Simulation summary

m-zirconium oxide, defect pair of a vacancy on the O sublattice and a Nb-on-Zr substitution, charge -1, spin 1, on the O site with 4 Zr at a mean 2.21 Å, about C1 symmetry, nucleus: Zr with 7 O at 2.05 to 2.29 Å, 3.43 Å from the atom with the most spin / PBEsol on HSE06 geometries (remark: hardly checked against measurements for such a metal; the isotropic part is numerically unsure by about 3 MHz; the isotropic part lacks core polarization) / ⁹¹Zr Fermi contact term A_iso: -4.67 MHz